Compound & Space group & System & Theory & Remark & Result \\
\hline
W$_2$PtPd$_3$ & Pmm2 & - & r²SCAN & - & average DOS within approximately ±0.2 eV of the Fermi level 0.539 states/eV per atom \\
TaNb$_2$Mo$_3$ & Pmma & (100)-oriented surface, 9.1 Å film & HSE & doubtful & average DOS within approximately ±0.2 eV of the Fermi level 0.665 states/eV per atom \\
V$_2$Ir$_3$Zn & P4/mmm & (101)-oriented surface, 10.7 Å film & r²SCAN & - & average DOS within approximately ±0.2 eV of the Fermi level 0.745 states/eV per atom \\
SrRuPF & P4/nmm & (100) surface, 6.0 Å film & HISS & - & average DOS within approximately ±0.2 eV of the Fermi level 0.196 states/eV per atom \\
LaO$_3$ & Cmcm & (001)-oriented surface, 10.4 Å film & r2SCAN+D3(BJ)-ATM & - & average DOS within approximately ±0.2 eV of the Fermi level 0.255 states/eV per atom \\
VCuAl & - & film with its surfaces parallel to the (001) planes, about 8 Å thick & GGA-PBEsol & - & average DOS within approximately ±0.2 eV of the Fermi level 0.596 states/eV per atom \\
BaZnGa & Pnma & (010)-oriented surface, 7.3 Å film & vdW-DF-cx & - & average DOS within approximately ±0.2 eV of the Fermi level 0.754 states/eV per atom \\
Cr$_3$Rh$_7$ & C2/m & (110)-oriented surface, 14.4 Å film & GGA-PBEsol & not the ground state & average DOS within approximately ±0.2 eV of the Fermi level 1.161 states/eV per atom; degree of spin polarisation around E$_F$ 31.28 %; maximum local spin moment 2.642 μ_B \\
Sc$_3$AsTe & P2$_1$/m & - & r2SCAN+rVV10 & - & average DOS within approximately ±0.2 eV of the Fermi level 0.742 states/eV per atom \\
Ti$_2$Ga & Cmcm & (001)-oriented surface, 11.3 Å film & DFT-LDA & - & average DOS within approximately ±0.2 eV of the Fermi level 1.401 states/eV per atom \\
Y$_5$PtAu$_4$ & P4/mmm & (101)-oriented surface, 3.5 Å film & r²SCAN & - & average DOS within approximately ±0.2 eV of the Fermi level 1.315 states/eV per atom \\
Ta6Mo & I4/mmm & - & r2SCAN+SOC & - & average DOS within approximately ±0.2 eV of the Fermi level 1.183 states/eV per atom \\
Ta$_3$Ag$_2$ & - & film with its surfaces parallel to the (110) planes, about 7 Å thick, with Cd for the outermost Ag & HSE & - & average DOS within approximately ±0.2 eV of the Fermi level 0.634 states/eV per atom \\
Au$_6$AgIn$_2$ & - & film with its surfaces parallel to the (100) planes, about 9 Å thick & BEEF-vdW & - & average DOS within approximately ±0.2 eV of the Fermi level 0.329 states/eV per atom \\
MgPtPdAl & F$\bar{4}$3m & (110)-oriented surface, 17.4 Å film & HSE & - & average DOS within approximately ±0.2 eV of the Fermi level 0.320 states/eV per atom \\
Ba$_3$Zn$_2$Ge$_4$ & C2/m & - & vdW-DF3-opt2 & - & average DOS within approximately ±0.2 eV of the Fermi level 0.303 states/eV per atom \\